We ran MACE-MPA-0 (machine-learned potential) on TaTiSi (space group F-43m) and found that its volume is 18 Å³/atom.